DFT results

Formula & Symmetry & System & Theory & Remark & Interstitial C–vacancy binding energy without zero-point correction (positive = attractive) [eV] & C–vacancy binding energy (relative to interstitial C, positive for attraction, with r2SCAN ZPE correction) [eV] \\
\hline
Ni2Si & Pnma & C trapped at a vacancy of Ni, the lowest of the inequivalent Ni sites, C next to 3 Ni and 3 Si & RPBE on rescaled r2SCAN geometries & not checked against measurements & 0.28 & 0.31 \\
NiAl & Pm3̄m & one C atom captured by the Al monovacancy, C next to 5 Ni and 1 Al, host Ni displaced off the lattice sites & RPBE on rescaled r2SCAN geometries & not checked against measurements; the lone vacancy reconstructs, with one Ni atom moved from its own site to a site of Al & 1.13 & 1.14 \\
AuAl₂ & Fm3̄m & one C atom captured by the Au monovacancy, C next to 6 Al & RPBE on rescaled r2SCAN geometries & not checked against measurements & 2.14 & 2.19 \\
Ni₃Al & Pm3̄m & one C atom captured by the Al monovacancy, C next to 6 Ni & RPBE on rescaled r2SCAN geometries & not checked against measurements; run without spin, though r2SCAN would give the crystal moments & 0.13 & 0.14 \\
TiSi & Pnma & one C atom captured by the Ti monovacancy, C next to 2 Si and 3 Ti & PBEsol on rescaled r2SCAN geometries & not checked against measurements & 0.43 & 0.43 \\
IrSi & Pnma & one C atom captured by the Si monovacancy, C next to 4 Ir & r2SCAN+rVV10 on rescaled r2SCAN geometries & not checked against measurements & 1.98 & 2.00 \\
Ni2Al3 & P-3m1 & C trapped at a vacancy of Al, the lowest of the inequivalent Al sites, C next to 4 Ni and 1 Al & RPBE on rescaled r2SCAN geometries & not checked against measurements & 1.20 & 1.25 \\
Ru & P63/mmc & C trapped at a vacancy, C next to 5 Ru & RPBE on rescaled r2SCAN geometries & not checked against measurements & 0.83 & 0.85 \\
CoSi & P2₁3 & one C atom captured by the Si monovacancy, C next to 7 Co & PBEsol on rescaled r2SCAN geometries & not checked against measurements & 3.24 & 3.30 \\
Ir & Fm3̄m & C bound to a monovacancy, C next to 5 Ir & r2SCAN+rVV10 on rescaled r2SCAN geometries & not checked against measurements & 1.16 & 1.16 \\
CuAl₂ & I4/mcm & one C atom captured by the Al monovacancy, C next to 4 Al & r2SCAN+rVV10 on rescaled r2SCAN geometries & not checked against measurements & 0.24 & 0.24 \\
CoAl & Pm3̄m & one C atom captured by the Co monovacancy, C next to 1 Co and 4 Al & RPBE on rescaled r2SCAN geometries & not checked against measurements; run without spin, though r2SCAN would give the crystal moments & 0.26 & 0.30 \\
TiAl₃ & I4/mmm & one C atom captured by the Al monovacancy, the lowest of the inequivalent Al sites, C next to 2 Ti and 3 Al & PBEsol on rescaled r2SCAN geometries & not checked against measurements & 0.47 & 0.48 \\
RuSi & Pm3̄m & one C atom captured by the Si monovacancy, C next to 1 Si and 4 Ru & r2SCAN+rVV10 on rescaled r2SCAN geometries & not checked against measurements & 0.91 & 0.92 \\
ZrN & Fm3̄m & one C atom captured by the Zr monovacancy, C next to 1 N, host N displaced off the lattice sites & RPBE on rescaled r2SCAN geometries & not checked against measurements & 0.87 & 0.84 \\